Calculated properties

* amorphous SiO2 with 4.1 OH per nm², reaction O-H* + HfCp(NMe2)3 → O-Hf(C5H5)(NMe2)2* + HNMe2 (HfCp(NMe2)3 = (cyclopentadienyl)tris(dimethylamido)hafnium) at a full inhibitor layer of 2,2,6,6-tetramethyl-3,5-heptanedione (enol) (bound by Hthd + OH* → C11H19O2* + H2O; 1.4 per nm²), 1.45 nm² cell, gas at 10 Pa: transition-state theory on rev-vdW-DF2//r²SCAN+rVV10 (remark: not checked against measurements; one patch of a glass that a learned potential made; the reference layer relaxed to a lower form; the slab has a lower form; with estimated vibrations) log10 of the net turnover frequency in s⁻¹ at 150 °C, neglecting competing reactions -14.9, log10 of the net turnover frequency in s⁻¹ at 250 °C, neglecting competing reactions -13.1, log10 of the net turnover frequency in s⁻¹ at 350 °C, neglecting competing reactions -11.9